Computed values

Co [Fm$\bar{3}$m, cubic], free-standing (110) slab, 1.84 nm thick,, 15-layer slab at 300 K, current in the [1$\bar{1}$0] direction by RPBE on rescaled PBEsol geometries (remark: not checked against measurements; a lower magnetic state may have been missed) → ballistic conductance per width (Fermi level shifted by -0.2 eV) 29.6 G₀/nm, ballistic conductance per width (Fermi level shifted by -0.1 eV) 29.7 G₀/nm, ballistic conductance per width (Fermi level shifted by +0.1 eV) 32.4 G₀/nm, ballistic conductance per width (Fermi level shifted by +0.2 eV) 33.4 G₀/nm
Mg3CdTe4 [P-43m], interstitial Na, an ordered alloy by r2SCAN+rVV10 with HSE06 band edges (remark: the carriers may be the host's own; a lower state may be missing; a further charge may be stable) → only stable charge 1 e
amorphous InGaZnO4, reaction Zn-O + HBr → Zn-Br + H-O of one molecule with one Zn-O bond, at one 2.01 Å bond picked as typical, with the attacked Zn bonded to 4 O, and the leaving O to 2 Zn and 2 In at angles of 107°, 118° and 127° to the bond by r2SCAN+rVV10 (remark: a learned potential made the glass) → theoretical gap of the cell at Γ (before the molecule comes) 1.49 eV
surface reaction SiHCl$_{3}$* → SiHCl$_{2}$* + Cl* over NiSi(111) (Ni/Si termination) at an acac coverage of 1.9 per nm², 1.54 nm² cell, acac: acetylacetonate by r2SCAN+rVV10//rev-vdW-DF2 (remark: not checked against measurements) → reaction energy (each species adsorbed separately) -1.33 eV
wurtzite GaN [P63mc], As on N's site next to P on N's site, charge +1, spin 1/2, about C1 symmetry, nucleus: Ga with 2 N at 1.87 Å, 1 P at 2.23 Å and 1 As at 2.30 Å, 2.3 Å from the atom with the most spin by DD-PBE0 on HSE06 geometries → net spin on the atom (in its Voronoi cell) 0.056 electrons
m-ZrO$_{2}$, (C$_{O}$ + Al$_{Zr}$) complex, charge +1, on the O site with 3 Zr at 2.05 to 2.16 Å, atom: Al with 4 O at 1.83 to 1.94 Å and 1 C at 1.92 Å, part of the defect by r2SCAN ΔSCF (remark: such values missed their lab check, which had only other elements) → core-level Al 2p binding-energy shift (relative to Al on Zr's site at charge -1) -0.99 eV, initial-state part of the Al 2p shift (relative to Al on Zr's site at charge -1) -0.83 eV, final-state (screening) part of the Al 2p shift (relative to Al on Zr's site at charge -1) -0.16 eV
amorphous ternary oxide containing indium and gallium in a mole ratio of 1 to 5, O atom (neighbours Ga at 1.88 Å (which has 4 O), Ga at 1.88 Å (4 O), Ga at 1.94 Å (4 O)), non-defective cell, melt-quench realization 5, spectrum broadened by 1 eV, photon energies calibrated using the experimental ZnO peak by r2SCAN with a full core hole (remark: such values missed their lab check; a learned potential made the glass) → onset of the O K-edge absorption (where the cross-section reaches 0.25 Mb) 532.94 eV, centroid of the O K-edge absorption (over 528 to 548 eV) 538.90 eV, peak energy of the O K-edge absorption (1st of 3 peaks) 534.7 eV, peak energy of the O K-edge absorption (2nd of 3 peaks) 538.2 eV, peak energy of the O K-edge absorption (3rd of 3 peaks) 542.4 eV
Ti diffusion along the (21-31) twin boundary in hcp Ru by PBEsol (remark: the same calculation in r2SCAN missed its lab check; may depend on the cell's width) → activation energy including any defect formation (along [-12-1-3]) 2.80 eV, activation energy including any defect formation (in the plane, perpendicular to [-12-1-3]) 3.05 eV, activation energy in the easiest direction minus the bulk's -2.52 eV, activation energy in the easiest direction minus the bulk's, plus the segregation energy -3.05 eV
reconstructed amorphous HfO$_{2}$ with F, recoil ejection of O from the surface, primary knock-on atom O, 2.49 Å deeper than the outermost atom, 2 O–Hf bonds to the slab, directed along the normal toward vacuum, 1.19 nm² cell, 0 K by r2SCAN (remark: not checked against measurements; a learned potential made the glass) → frozen-atom removal energy (to take neutral O far away with every atom frozen) 10.15 eV
bare α-Al$_{2}$O$_{3}$(1$\bar{1}$02) slab, ordered monolayer of the alcohol C8H18O (R-OH → RO* + H*, R = octyl, H* on a surface anion) by optB88-vdW on rev-vdW-DF2 geometries (remark: this kind of calculation missed its lab check) → packing density with the lowest energy per molecule (out of 2.74 and 4.11) 4.11 molecules/nm²
B-Nb2O5 [C2/c], Sr on Nb's site by DD-RSH-CAM → distance from the Sr atom to its nearest neighbour, O (charge -1) 2.33 Å, displacement of the Sr atom from the lattice site (charge -1) 0.39 Å, distance from the Sr atom to its nearest neighbour, O (charge -3) 2.25 Å, displacement of the Sr atom from the lattice site (charge -3) 0.16 Å
Si(001) with an overlayer of Si$_{3}$N$_{4}$, Si atom (bonded to 3 N at 1.71 to 1.80 Å and 1 Si at 2.26 Å; 2.3 Å from the defect's centre; 3.6 Å into the amorphous Si3N4 from the interface) at an N vacancy (charge -1; 3.2 Å into the amorphous Si3N4 from the interface) in a stack by HSE06 ΔSCF (remark: atoms' shifts narrowly missed their lab check; one small model of the interface; the frozen core made Si's shifts 12% too large in test molecules) → core-level Si 2p binding-energy shift (relative to the same atom without the defect) -1.58 eV